Computed values

Formula	System	Theory	Remark	Free-surface segregation energy from a substitutional site in bulk RuAl (negative if bound) (solute on the RuAl fracture surface) [eV]
Si on the Al site at the coincidence interface between RuAl(110) and N-terminated TiN(111)	1.64 nm² of interface per solute atom, surface cell ratio 13:21, relative rotation 11.3°, residual TiN strain 1.7% / -1.2%	r2SCAN meta-GGA	not checked against measurements; an idealized interface, with no sites tried inside the TiN; the host has moments that may be an artifact	-0.10